First-principles data

Compound	Symmetry	Theory	Structural energy difference relative to the C2/m form [meV atom⁻¹]
ZrTiN2	P4/mmm	PET-OMat-S (machine-learned potential)	20.79
alpha-Ga2O3	R-3c	DFT-LDA	-47.73